murdochite-type Ni6MnO8 (Fm-3m), (100) surface
functional: the study of adsorption in HSE06 (starting from r2SCAN's structures)
E_ads of H₂O (HSE06): -0.46 eV

CuCdVO4 (Cmcm), (010) surface
functional: the study of adsorption in HSE06 (starting from r2SCAN's structures)
E_ads of H₂O (HSE06): -0.66 eV
E_ads of NH₃ (HSE06): -0.78 eV
E_ads(H₂O) − E_ads(NH₃) (HSE06): 0.11 eV

zirconium silicate(100) slab (I4₁/amd)
functional: the study of adsorption in HSE06 (starting from r2SCAN's structures)
E_ads of H₂O (HSE06): -0.89 eV

Li₂V₂Si₅O₁₃(010) slab (P1̄)
functional: the study of adsorption in HSE06 (starting from r2SCAN's structures)
E_ads of H₂O (HSE06): -0.83 eV
E_ads of NH₃ (HSE06): -0.88 eV
E_ads(H₂O) − E_ads(NH₃) (HSE06): 0.05 eV

Mg₂VO₃(101̄2) slab (P3̄m1)
functional: the study of adsorption in HSE06 (starting from r2SCAN's structures)
E_ads of H₂O (HSE06): -0.55 eV
E_ads of NH₃ (HSE06): -0.66 eV
E_ads(H₂O) − E_ads(NH₃) (HSE06): 0.11 eV

Cs2Pt(IO3)6 (R-3), (10-11) surface
functional: the study of adsorption in HSE06 (starting from r2SCAN's structures)
E_ads of H₂O (HSE06): -0.71 eV

calcite-type gallium borate(101̄4) slab, slab: large
functional: the study of adsorption in HSE06 (starting from r2SCAN's structures)
E_ads of H₂O (HSE06): -1.04 eV
E_ads of NH₃ (HSE06): -1.33 eV
E_ads(H₂O) − E_ads(NH₃) (HSE06): 0.29 eV

NdBiO2Cl2 (P4/nmm), (001) surface, slab: large
functional: the study of adsorption in HSE06 (starting from r2SCAN+rVV10's structures)
E_ads of H₂O (HSE06): -0.28 eV

Sc₆WO₁₂(0001) slab (R3̄)
functional: the study of adsorption in HSE06 (starting from r2SCAN's structures)
E_ads of H₂O (HSE06): -0.71 eV
E_ads of NH₃ (HSE06): -0.69 eV
E_ads(H₂O) − E_ads(NH₃) (HSE06): -0.03 eV

wolframite indium tantalate(010) slab, slab: large
functional: the study of adsorption in HSE06 (starting from r2SCAN's structures)
E_ads of H₂O (HSE06): -0.90 eV
E_ads of NH₃ (HSE06): -1.07 eV
E_ads(H₂O) − E_ads(NH₃) (HSE06): 0.17 eV

Rh2O3 (R-3c), (0001) surface, slab: large
functional: the study of adsorption in HSE06 (starting from r2SCAN's structures)
E_ads of H₂O (HSE06): -0.85 eV
E_ads of NH₃ (HSE06): -1.14 eV
E_ads(H₂O) − E_ads(NH₃) (HSE06): 0.29 eV